Computed values

## α-cristobalite SiO2(101) surface with 4.9 single silanol groups per nm², band of the O-H stretch of weakly hydrogen-bonded OH bonded to Si (the lower in wavenumber of 2 such; 4 modes per cell) at the reacting site before the step O-H* + HfCp2Cl2 → O-Hf(C5H5)2Cl* + HCl, 1.6 nm² supercell
r2SCAN+rVV10 results
remark: not checked against measurements
IR intensity per cell with the field normal to the surface: 71 km/mol

## pristine Rh(111) slab, band of the symmetric C-H stretch of CH3 bonded to Al and Rh (one mode per cell) at the reacting site after the step AlMe3 → AlMe2* + Me*, 1.0 nm² supercell
GGA-PBEsol results
remark: not checked against measurements; the product may have lower forms
IR intensity per cell with the field normal to the surface: 1.2 km/mol

## (10-10)-oriented β-Si3N4 with 4.5 NH2 and 4.5 NH surface species per nm², band of the N-H stretch of NH bonded to two Si (5 modes per cell) at the reacting site before the step N-H* + HfCl4 → N-HfCl3* + HCl, 1.3 nm² supercell
GGA-PBEsol results
remark: not checked against measurements; rough, from few k-points
integrated IR absorption intensity per cell, summed over both in-plane polarisations: 380 km/mol

## bare Mo(110), band of the N-N stretch of NH2 bonded to Mo and N (mixed with the skeletal bend at Mo bonded to 10 Mo and N; one mode per cell) at the reacting site after the step N2H4 → NHNH2* + H* (N2H4 dissociates at a bond to H), 1.1 nm² cell
r2SCAN+rVV10 results
remark: not checked against measurements; the product may have lower forms
IR intensity per cell with the field normal to the surface: 3.0 km/mol

## pristine Ir(111) slab, band of the rock of CH3 bonded to C (mixed with the wag of CH2 bonded to C and Zn; the 2nd highest in wavenumber of 3 such; one mode per cell) at the reacting site before the step ZnEt* → Zn* + Et* (earlier: ZnEt2 dissociates at its bond to Et), 1.0 nm² supercell
r2SCAN+rVV10 results
remark: not checked against measurements; noisy force constants
IR intensity per cell with the field normal to the surface: 49 km/mol

## hydroxylated α-Al2O3(0001) surface with 15.3 bridging OH groups per nm², band of the Hf-O stretch of O bonded to two Al and Hf (mixed with the Al-O stretch of O bonded to two Al and Hf; one mode per cell) at the reacting site after the step O-HfCl3* + H2O → O-HfCl2(OH)* + HCl (earlier: HfCl4 binds at O-H and loses Cl as HCl), 1.4 nm² supercell
GGA-PBEsol results
remark: not checked against measurements; the product may have lower forms
IR intensity per cell with the field normal to the surface: 100 km/mol

## Ge(100)-(2×1), with one OH and one H on each dimer, and every OH on the same side of the row, band of the torsion of OH bonded to Ge (the higher in wavenumber of 2 such; one mode per cell) at the reacting site after the step O-H* + Hf(NEtMe)4 → O-Hf(NEtMe)3* + HNEtMe, 1.3 nm² cell
GGA-PBEsol results
remark: not checked against measurements; the product may have lower forms
IR intensity per cell with the field normal to the surface: 0.0 km/mol

## amorphous InGaZnO4 slab bearing 6.9 OH per square nanometer of surface, band of the O-H stretch of hydrogen-bonded OH bonded to Si (one mode per cell) at the reacting site after the step O-Si(SiCl3)Cl2* + H2O → O-Si(SiCl3)Cl(OH)* + HCl (earlier: Si2Cl6 binds at O-H and loses Cl as HCl; SiCl3 = trichlorosilyl), 1.2 nm² supercell
rev-vdW-DF2 results
remark: not checked against measurements; one small patch, and a learned potential made the glass; the product may have lower forms
IR intensity per cell with the field normal to the surface: 190 km/mol

## HfO2(-111) (monoclinic, hydroxylated, terminal OH 2.3/nm², bridging OH 2.3/nm²), band of the C-C stretch of CH bonded to two C and Hf (the lower in wavenumber of 2 such; 2 modes per cell) at the reacting site after the step O-H* + HfCp2Cl2 → O-Hf(C5H5)2Cl* + HCl, 1.3 nm² supercell
rev-vdW-DF2 results
remark: not checked against measurements; the product may have lower forms
IR intensity per cell with the field normal to the surface: 0.3 km/mol

## Si(100)-(2×1), with one H on each dimer atom, band of the antisymmetric Ir-O stretch of O bonded to C and Ir (mixed with the C-C stretch of CH3 bonded to C; one mode per cell) at the reacting site after the step Si-H* + Ir(acac)3 → Si-Ir(acac)2* + Hacac, 1.2 nm² cell
r2SCAN+rVV10 results
remark: not checked against measurements; the product may have lower forms
IR intensity per cell with the field normal to the surface: 0.2 km/mol

## Si0.5Ge0.5(100), with OH on each dimer's Si and H on its Ge, on alternate sides of the row, band of the bend of OH bonded to Si (mixed with the Si-O stretch of OH bonded to Si; motion of the slab's own bonds; 2 modes per cell) at the reacting site after the step O-H* + MoO2Cl2 → O-MoO2Cl* + HCl, 1.2 nm² cell
GGA-PBEsol results
remark: not checked against measurements; one random arrangement of the alloy; the product may have lower forms
IR intensity per cell with the field normal to the surface: 12 km/mol

## Ru(0001), with a quarter layer of O in hcp hollows (2×2), band of the umbrella of CH3 bonded to O (one mode per cell) at the reacting site after the step MeOH → OMe* + H* (MeOH dissociates at a bond to H), 1.0 nm² cell
r2SCAN+rVV10 results
remark: not checked against measurements; the product may have lower forms
IR intensity per cell with the field normal to the surface: 0.3 km/mol